First-principles data

## alpha-Al₂O₃, (F_O + F_O) complex, charge 0, atom: Al with 4 O at 1.86 to 2.06 Å and 1 F at 2.41 Å, 2.4 Å from the defect
r2SCAN ΔSCF results
remark: such values missed their lab check, which had only other elements
core-level Al 2p binding-energy shift (relative to the perfect crystal): -1.66 eV
initial-state part of the Al 2p shift (relative to the perfect crystal): -0.93 eV
final-state (screening) part of the Al 2p shift (relative to the perfect crystal): -0.73 eV

## w-AlN, (Nᵢ + Nᵢ) complex, charge 0, atom: Al with 6 N at 1.86 to 2.31 Å, 1.9 Å from the defect
r2SCAN ΔSCF results
remark: such values missed their lab check, which had only other elements
core-level Al 2p binding-energy shift (relative to the perfect crystal): 0.20 eV
initial-state part of the Al 2p shift (relative to the perfect crystal): 0.29 eV
final-state (screening) part of the Al 2p shift (relative to the perfect crystal): -0.09 eV

## amorphous SiO₂ with an amorphous Al₂O₃ overlayer, Al atom (bonded to 4 O at 1.70 to 1.93 Å; 2.6 Å from the defect's centre; 3.0 Å into the amorphous Al2O3 from the interface) at an O vacancy (charge +2; 0.6 Å into the amorphous Al2O3 from the interface) in a stack
r2SCAN ΔSCF on HSE06 geometries results
remark: atoms' shifts narrowly missed their lab check; one small model of the interface; the frozen core made Al's shifts 12% off in test molecules
core-level Al 2p binding-energy shift (relative to the same atom without the defect): 2.04 eV

## amorphous InGaZnO₄ with an amorphous Al₂O₃ overlayer, Al atom (bonded to 3 O at 1.74 to 1.80 Å and 1 N at 1.78 Å; bonded to the added N; 0.5 Å into the amorphous Al2O3 from the interface) at an O vacancy with added N (charge -1; 0.1 Å into the amorphous InGaZnO4 from the interface) in a stack
r2SCAN ΔSCF on HSE06 geometries results
remark: atoms' shifts narrowly missed their lab check; one small model of the interface; includes a wider rearrangement of the stack; the frozen core made Al's shifts 12% off in test molecules
core-level Al 2p binding-energy shift (relative to the same atom without the defect): -0.71 eV

## Al₂O₃ on (0001) Al₀.₂₅Ga₀.₇₅N, Al atom (bonded to 4 O at 1.69 to 1.79 Å; 4.5 Å into the amorphous Al2O3 from the interface at the Ga face (0001) of Al0.25Ga0.75N) in a stack
HSE06 ΔSCF results
remark: atoms' shifts narrowly missed their lab check; one small model of the interface; the glass has partly ordered; the frozen core made Al's shifts 12% off in test molecules; includes this model's interface dipole
core-level Al 2p binding-energy shift (relative to the mean line inside the Al0.25Ga0.75N): 0.62 eV

## diamond cubic Si (Fd3̄m), (Al_Si + Fᵢ) complex, charge 0, atom: Al with 1 F at 1.79 Å and 3 Si at 2.39 Å, part of the defect
r2SCAN ΔSCF results
remark: such values missed their lab check, which had only other elements; one k-point can split like atoms by about 0.3 eV
core-level Al 2p binding-energy shift (relative to Al on Si's site at charge -1): 1.32 eV
initial-state part of the Al 2p shift (relative to Al on Si's site at charge -1): 1.08 eV
final-state (screening) part of the Al 2p shift (relative to Al on Si's site at charge -1): 0.24 eV

## non-crystalline HfO₂ confined between the (001) faces of two Ti₃AlC electrodes, added Al atom (bonded to 1 O at 1.87 Å, 1 C at 2.07 Å and 1 Al at 2.83 Å; in the electrode's outer plane) at Al on Ti's site (in the electrode's outer plane) in a stack
PBEsol ΔSCF on r2SCAN geometries results
remark: atoms' shifts narrowly missed their lab check; one small model of the interface; the stack's own moments are left out; the frozen core made Al's shifts 12% off in test molecules
core-level Al 2p binding-energy shift (relative to the mean line inside the electrode without the defect): 1.42 eV
initial-state part of the Al 2p shift (relative to the mean line inside the electrode without the defect): 1.30 eV
final-state (screening) part of the Al 2p shift (relative to the mean line inside the electrode without the defect): 0.12 eV

## rhombohedral LaAlO3 (R-3c), Mg on Al's site, charge -1, atom: Al with 6 O at 1.84 to 1.92 Å, 3.8 Å from the defect
PBEsol ΔSCF on r2SCAN geometries results
remark: such values missed their lab check, which had only other elements
core-level Al 2p binding-energy shift (relative to the perfect crystal): -0.25 eV

## slab of Al₀.₂₅Ga₀.₇₅N with SiO₂-covered polar faces, Al atom (bonded to 1 O at 1.75 Å and 3 N at 1.90 to 1.93 Å; 0.8 Å into the Al0.25Ga0.75N from the interface at the metal face (0001) of Al0.25Ga0.75N) in a stack
r2SCAN ΔSCF on HSE06 geometries results
remark: atoms' shifts narrowly missed their lab check; one small model of the interface; the frozen core made Al's shifts 12% off in test molecules
core-level Al 2p binding-energy shift (relative to the mean line inside the Al0.25Ga0.75N): 0.01 eV

## slab of Al₀.₂₅Ga₀.₇₅N with Si₃N₄-covered polar faces, Al atom (bonded to 3 N at 1.92 to 1.93 Å; 0.0 Å from the defect's centre; 0.7 Å into the Al0.25Ga0.75N from the interface at the metal face (0001) of Al0.25Ga0.75N) at an Al dangling bond (backed by three N) (charge 0; spin moment 1 μB; 0.7 Å into the Al0.25Ga0.75N from the interface at the metal face (0001) of Al0.25Ga0.75N) in a stack
PBEsol ΔSCF on HSE06 geometries results
remark: atoms' shifts narrowly missed their lab check; one small model of the interface; the mean of any spin-split line; the frozen core made Al's shifts 12% off in test molecules
core-level Al 2p binding-energy shift (relative to the mean line inside the Al0.25Ga0.75N without the defect): -0.05 eV

## ordered Hf₀.₅Zr₀.₅O₂ (Pc), (Al_Zr + V_O) complex, polar orthorhombic phase, Hf and Zr in alternate (001) planes, charge -1, on the O site with 2 Hf at 2.12 to 2.24 Å and 2 Zr at 2.15 to 2.26 Å, atom: Al with 6 O at 1.90 to 2.13 Å, part of the defect
r2SCAN ΔSCF results
remark: such values missed their lab check, which had only other elements
core-level Al 2p binding-energy shift (relative to Al on Hf's site at charge -1): -0.25 eV
initial-state part of the Al 2p shift (relative to Al on Hf's site at charge -1): -0.27 eV
final-state (screening) part of the Al 2p shift (relative to Al on Hf's site at charge -1): 0.02 eV

## amorphous Al₂O₃ with an amorphous ZrO₂ overlayer, Al atom (bonded to 4 O at 1.71 to 1.85 Å; 2.7 Å from the defect's centre; 4.4 Å into the amorphous Al2O3 from the interface) at an O vacancy (charge +2; 5.2 Å into the amorphous Al2O3 from the interface) in a stack
HSE06 ΔSCF results
remark: atoms' shifts narrowly missed their lab check; one small model of the interface; includes a wider rearrangement of the stack; the frozen core made Al's shifts 12% off in test molecules
core-level Al 2p binding-energy shift (relative to the mean line inside the amorphous Al2O3 without the defect): 1.27 eV